{"formula": "Ti-Mo-Al compound TiMoAl2", "sg": "P4/mmm, tetragonal", "xc": "r2SCAN", "resistivity–mean free path product along the worst axis [×10⁻¹⁶ Ω m²]": 14.4}